Q: What does Boltzmann equation in the hybrid HSE06 give for Ir1 O6 Sr3 in #14 (remark: without scattering by spins)?
A: The ratio of the best direction's lattice thermal conductivity to the worst's at 300 K by the Boltzmann equation in HSE06 is 1.19, the lattice thermal conductivity in its worst direction at 300 K by the Boltzmann equation in HSE06 is 1.79 W/(m K) and the mean lattice thermal conductivity in HSE06 at 300 K is 1.95 W/(m K).

Q: What does Boltzmann equation in the hybrid HSE06 give for Al1 N2 Sc3 in #194 (remark: without scattering by electrons; metallic, and in good metals electrons carry most of the heat; the lattice part leaves out scattering by electrons, so may be too high)?
A: The ratio of the best direction's lattice thermal conductivity to the worst's at 300 K by the Boltzmann equation in HSE06 is 1.71, the lattice thermal conductivity in its worst direction at 300 K by the Boltzmann equation in HSE06 is 7.84 W/(m K) and the mean lattice thermal conductivity in HSE06 at 300 K is 11.56 W/(m K).

Q: What does Boltzmann equation in the hybrid HSE06 give for CrF$_{3}$ (chromium(III) fluoride) in #167 (remark: without scattering by spins)?
A: The ratio of the best direction's lattice thermal conductivity to the worst's at 300 K by the Boltzmann equation in HSE06 is 1.61, the lattice thermal conductivity in its worst direction at 300 K by the Boltzmann equation in HSE06 is 10.99 W/(m K) and the mean lattice thermal conductivity at 300 K by the Boltzmann equation in HSE06 is 13.22 W/(m K).

Task: estimate the Boltzmann equation in the hybrid HSE06 result for Ca2 Fe1 Li1 N2 in #136 (remark: without scattering by spins).
Answer: ratio of the best direction's lattice thermal conductivity to the worst's at 300 K by the Boltzmann equation in HSE06 1.24, lattice thermal conductivity in its worst direction at 300 K by the Boltzmann equation in HSE06 7.03 W/(m K) and mean lattice thermal conductivity in HSE06 at 300 K 8.15 W/(m K)

Task: estimate the Boltzmann equation in the hybrid HSE06 result for Cd2 Hg1 S3 in #9.
Answer: ratio of the best direction's lattice thermal conductivity to the worst's at 300 K by the Boltzmann equation in HSE06 1.12, lattice thermal conductivity in its worst direction at 300 K by the Boltzmann equation in HSE06 2.12 W/(m K), mean width of the phonons, as a share of their frequency, at 300 K by the Boltzmann equation in HSE06 2.04 % and mean lattice thermal conductivity in HSE06 at 300 K 2.26 W/(m K)

Task: estimate the Boltzmann equation in the hybrid HSE06 result for Ca2 Ga1 N1 Sn1 in #11 (remark: without scattering by electrons; metallic, and in good metals electrons carry most of the heat; the lattice part leaves out scattering by electrons, so may be too high).
Answer: ratio of the best direction's lattice thermal conductivity to the worst's at 300 K by the Boltzmann equation in HSE06 2.17, lattice thermal conductivity in its worst direction at 300 K by the Boltzmann equation in HSE06 1.12 W/(m K), mean lattice thermal conductivity at 300 K by the Boltzmann equation in HSE06 1.79 W/(m K) and mean lattice thermal conductivity in HSE06 at 300 K in grains of 50 nm 1.1 W/(m K)

Q: What does Boltzmann equation in the hybrid HSE06 give for Cr1 O6 Te1 Y1 in #163 (remark: without scattering by spins)?
A: The ratio of the best direction's lattice thermal conductivity to the worst's at 300 K by the Boltzmann equation in HSE06 is 1.54, the lattice thermal conductivity in its worst direction at 300 K by the Boltzmann equation in HSE06 is 9.49 W/(m K) and the mean lattice thermal conductivity in HSE06 at 300 K is 12.88 W/(m K).

Task: estimate the Boltzmann equation in the hybrid HSE06 result for Lu3Au3Bi4 in I-43d.
Answer: ratio of the best direction's lattice thermal conductivity to the worst's at 300 K by the Boltzmann equation in HSE06 1.00, lattice thermal conductivity in its worst direction at 300 K by the Boltzmann equation in HSE06 0.89 W/(m K), mean width of the phonons, as a share of their frequency, in HSE06 at 300 K 2.2 % and mean lattice thermal conductivity at 300 K by the Boltzmann equation in HSE06 0.89 W/(m K)

Q: What does Boltzmann equation in the hybrid HSE06 give for O1 S3 Zn4 in #215?
A: The ratio of the best direction's lattice thermal conductivity to the worst's at 300 K by the Boltzmann equation in HSE06 is 1.00, the lattice thermal conductivity in its worst direction at 300 K by the Boltzmann equation in HSE06 is 21.01 W/(m K), the mean width of the phonons, as a share of their frequency, in HSE06 at 300 K is 2.4 % and the mean lattice thermal conductivity at 300 K by the Boltzmann equation in HSE06 is 21.01 W/(m K).

Q: What does Boltzmann equation in the hybrid HSE06 give for Cu1 Ho5 S4 in #12 (remark: without scattering by electrons; metallic, and in good metals electrons carry most of the heat; the lattice part leaves out scattering by electrons, so may be too high)?
A: The ratio of the best direction's lattice thermal conductivity to the worst's at 300 K by the Boltzmann equation in HSE06 is 1.24, the lattice thermal conductivity in its worst direction at 300 K by the Boltzmann equation in HSE06 is 10.87 W/(m K) and the mean lattice thermal conductivity in HSE06 at 300 K is 12.06 W/(m K).

Task: estimate the Boltzmann equation in the hybrid HSE06 result for GaAl2P3 in Cc.
Answer: ratio of the best direction's lattice thermal conductivity to the worst's at 300 K by the Boltzmann equation in HSE06 1.18, lattice thermal conductivity in its worst direction at 300 K by the Boltzmann equation in HSE06 36.27 W/(m K), mean width of the phonons, as a share of their frequency, in HSE06 at 300 K 0.4 % and mean lattice thermal conductivity at 300 K by the Boltzmann equation in HSE06 39.91 W/(m K)

Task: estimate the Boltzmann equation in the hybrid HSE06 result for stannite copper zinc germanium sulfide in #121.
Answer: ratio of the best direction's lattice thermal conductivity to the worst's at 300 K by the Boltzmann equation in HSE06 1.13, lattice thermal conductivity in its worst direction at 300 K by the Boltzmann equation in HSE06 7.38 W/(m K), mean width of the phonons, as a share of their frequency, in HSE06 at 300 K 2.9 % and mean lattice thermal conductivity at 300 K by the Boltzmann equation in HSE06 8.02 W/(m K)

Q: What does Boltzmann equation in the hybrid HSE06 give for Na4CuO3 in Cc (remark: without scattering by spins)?
A: The ratio of the best direction's lattice thermal conductivity to the worst's at 300 K by the Boltzmann equation in HSE06 is 1.17, the lattice thermal conductivity in its worst direction at 300 K by the Boltzmann equation in HSE06 is 1.14 W/(m K) and the mean lattice thermal conductivity at 300 K by the Boltzmann equation in HSE06 is 1.23 W/(m K).

Task: estimate the Boltzmann equation in the hybrid HSE06 result for Ge3 Sc4 in #220 (remark: without scattering by electrons; metallic, and in good metals electrons carry most of the heat; the lattice part leaves out scattering by electrons, so may be too high).
Answer: ratio of the best direction's lattice thermal conductivity to the worst's at 300 K by the Boltzmann equation in HSE06 1.00, lattice thermal conductivity in its worst direction at 300 K by the Boltzmann equation in HSE06 5.69 W/(m K) and mean lattice thermal conductivity at 300 K by the Boltzmann equation in HSE06 5.69 W/(m K)

Task: estimate the Boltzmann equation in the hybrid HSE06 result for CaNiSi2O6 in C2/c (remark: without scattering by spins).
Answer: ratio of the best direction's lattice thermal conductivity to the worst's at 300 K by the Boltzmann equation in HSE06 1.83, lattice thermal conductivity in HSE06 at 300 K in the worst direction 5.36 W/(m K) and mean lattice thermal conductivity at 300 K by the Boltzmann equation in HSE06 7.01 W/(m K)

Q: What does Boltzmann equation in the hybrid HSE06 give for FeO (iron(II) oxide) in #15 (remark: without scattering by spins)?
A: The ratio of the best direction's lattice thermal conductivity to the worst's at 300 K by the Boltzmann equation in HSE06 is 1.54, the lattice thermal conductivity in its worst direction at 300 K by the Boltzmann equation in HSE06 is 6.09 W/(m K) and the mean lattice thermal conductivity in HSE06 at 300 K is 8.15 W/(m K).
Experimentally, FeO (wustite, Fm-3m) has a thermal conductivity of 10 W/(m K) (296 K).

Task: estimate the Boltzmann equation in the hybrid HSE06 result for Mo$_{2}$O$_{3}$ (molybdenum(III) oxide) in #167 (remark: without scattering by spins, k-mesh untested).
Answer: ratio of the best direction's lattice thermal conductivity to the worst's at 300 K by the Boltzmann equation in HSE06 3.39, lattice thermal conductivity in its worst direction at 300 K by the Boltzmann equation in HSE06 4.28 W/(m K) and mean lattice thermal conductivity in HSE06 at 300 K 7.7 W/(m K)

Q: What does Boltzmann equation in the hybrid HSE06 give for In2 O5 V1 in #33 (remark: without scattering by spins, k-mesh untested)?
A: The ratio of the best direction's lattice thermal conductivity to the worst's at 300 K by the Boltzmann equation in HSE06 is 1.35, the lattice thermal conductivity in its worst direction at 300 K by the Boltzmann equation in HSE06 is 3.96 W/(m K), the mean lattice thermal conductivity at 300 K by the Boltzmann equation in HSE06 is 4.78 W/(m K) and the mean lattice thermal conductivity in HSE06 at 300 K in grains of 50 nm is 2.8 W/(m K).

Q: What does Boltzmann equation in the hybrid HSE06 give for zinc-blende GeSi in #216?
A: The ratio of the best direction's lattice thermal conductivity to the worst's at 300 K by the Boltzmann equation in HSE06 is 1.00, the lattice thermal conductivity in its worst direction at 300 K by the Boltzmann equation in HSE06 is 136.17 W/(m K), the mean width of the phonons, as a share of their frequency, in HSE06 at 300 K is 0.1 % and the mean lattice thermal conductivity at 300 K by the Boltzmann equation in HSE06 is 136.17 W/(m K).

Task: estimate the Boltzmann equation in the hybrid HSE06 result for Cu3 Dy3 Sb4 in #220.
Answer: ratio of the best direction's lattice thermal conductivity to the worst's at 300 K by the Boltzmann equation in HSE06 1.00, lattice thermal conductivity in its worst direction at 300 K by the Boltzmann equation in HSE06 2.12 W/(m K), mean width of the phonons, as a share of their frequency, in HSE06 at 300 K 1.2 % and mean lattice thermal conductivity at 300 K by the Boltzmann equation in HSE06 2.12 W/(m K)

Task: estimate the Boltzmann equation in the hybrid HSE06 result for LuMoO4 in C2/c (remark: without scattering by spins).
Answer: ratio of the best direction's lattice thermal conductivity to the worst's at 300 K by the Boltzmann equation in HSE06 1.31, lattice thermal conductivity in its worst direction at 300 K by the Boltzmann equation in HSE06 4.42 W/(m K), mean lattice thermal conductivity at 300 K by the Boltzmann equation in HSE06 5.24 W/(m K) and mean lattice thermal conductivity in HSE06 at 300 K in grains of 20 nm 2.51 W/(m K)

Task: estimate the Boltzmann equation in the hybrid HSE06 result for defect chalcopyrite zinc gallium telluride.
Answer: ratio of the best direction's lattice thermal conductivity to the worst's at 300 K by the Boltzmann equation in HSE06 1.23, lattice thermal conductivity in its worst direction at 300 K by the Boltzmann equation in HSE06 4.88 W/(m K), mean width of the phonons, as a share of their frequency, in HSE06 at 300 K 0.8 % and mean lattice thermal conductivity at 300 K by the Boltzmann equation in HSE06 5.25 W/(m K)

Q: What does Boltzmann equation in the hybrid HSE06 give for Ag1 F6 Sn1 in #2 (remark: without scattering by spins)?
A: The ratio of the best direction's lattice thermal conductivity to the worst's at 300 K by the Boltzmann equation in HSE06 is 2.47, the lattice thermal conductivity in its worst direction at 300 K by the Boltzmann equation in HSE06 is 0.96 W/(m K) and the mean lattice thermal conductivity in HSE06 at 300 K is 1.73 W/(m K).

Task: estimate the Boltzmann equation in the hybrid HSE06 result for AgIn3As2Te2 in P-4m2 (remark: k-mesh untested).
Answer: ratio of the best direction's lattice thermal conductivity to the worst's at 300 K by the Boltzmann equation in HSE06 1.92, lattice thermal conductivity in its worst direction at 300 K by the Boltzmann equation in HSE06 1.83 W/(m K) and mean lattice thermal conductivity at 300 K by the Boltzmann equation in HSE06 2.96 W/(m K)